First-principles data

Ba2AuO3 [Immm]
functional: r²SCAN+rVV10
density ρ: 7.92 g/cm3
formation energy with respect to competing phases: 54 meV/atom
cohesive energy per atom: 4.87 eV per atom
DOS(EF): 0.07 per eV per atom

MgSiN2 [Pmc21]
functional: hybrid DFT (HSE06)
minimum direct CB1–CB2 splitting near the CBM (HSE06, up to 5 eV): 1.79 eV